According to HISS, Ba2OHI (space group C2/m) has a calculated electronic band gap of 4.68 eV.

According to HSE06, Cu₄In₃Sn₃Bi₂ intermetallic (space group No. 8) has a calculated electronic band gap of 0.00 eV.

According to HSE06, Ag₃Br₄Cl (space group No. 8) has a calculated electronic band gap of 0.00 eV.

At the PBEsol level, the niobium telluride Nb₂Te₃ (space group No. 12) shows a calculated electronic band gap of 0.00 eV.

According to OFR2, Mo₂VSe₅Te (space group No. 8) has a calculated electronic band gap of 0.00 eV.

At the HISS level, a (101̄0)-oriented surface of HfAu₂Al intermetallic (space group No. 194) (11.4 Å film) shows a calculated electronic band gap of 0.00 eV.

According to HSE06, a film, in (001) orientation, of MoIr₂ intermetallic (about 11 Å thick ({0001} on the underlying hexagonal axes), with Ni for the outermost Ir) has a calculated electronic band gap of 0.00 eV.

According to HISS, a (1 0 0)-oriented surface of potassium cadmium chloride K₂CdCl₄ (space group No. 12) (17.2 Å film) has a calculated electronic band gap of 5.70 eV.

According to HISS, a (1 1 0)-oriented surface of Ta₈Co intermetallic (space group No. 139) (6.8 Å film) has a calculated electronic band gap of 0.00 eV.

According to rVV10, an atomically thin sheet of Sn₃S₅Se (space group No. 157) (1 layer) has a calculated electronic band gap of 1.26 eV.

According to BEEF-vdW, a (1 1 0)-oriented surface of Mg₃Sc₄Ru intermetallic (space group No. 123) (11.4 Å film) has a calculated electronic band gap of 0.00 eV.

At the GW (G0W0@r²SCAN) level, ordered ZnSi₀.₇₅Ge₀.₂₅O₃ (space group No. 2) shows a calculated electronic band gap of 5.71 eV.